formula	space group	case	method	remark	energy difference ΔE with respect to the P21/c phase [meV atom⁻¹]
OI-hafnium oxide	-	-	MACE-MPA-0+D3(BJ) (machine-learned potential)	-	7.80
orthorhombic ZnGeN2	Pna21	-	DFT (PBEsol)	-	-78.39
t-zirconia	-	-	DFT (PBE)	-	36.56
tetragonal TiO₂ (titanium dioxide)	P4₂/nmc	-	DFT (PBE)	doubtful: it includes the strain energy of another functional's geometry	76.90
TiVO4	I-4m2	started as Imm2	DFT (r2SCAN)	doubtful: it includes the strain energy of another functional's geometry	18.45
cubic CuCl₂ (copper(II) chloride)	Fm-3m	-	SevenNet-0 (machine-learned potential)	doubtful: it includes the strain energy of another functional's geometry	299.6
alpha-tungsten trioxide	P4/nmm	-	DFT (PBEsol)	-	3.84